C$_{12}$H$_{18}$Cl$_4$N$_2$ (P$\bar{1}$, no. 2) | r²SCAN+rVV10 shifted to the HSE06 gap | n$_∞$ 1.68 | ε$_∞$ 2.82 | real part of the complex refractive index at 589 nm 1.70 | birefringence Δn at long wavelengths 0.116 | birefringence Δn at 589 nm 0.127 | Abbe number 39
CaTaO$_2$N (calcium tantalum oxynitride) (Pmc2$_1$, no. 26) | r²SCAN shifted to the HSE06 gap | n$_∞$ 2.40 | ε$_∞$ 5.75 | real part of the complex refractive index at 589 nm 2.54 | birefringence Δn at long wavelengths 0.376 | birefringence Δn at 589 nm 0.530 | photon energy at which the direct absorption coefficient reaches 1 μm⁻¹ 2.95 eV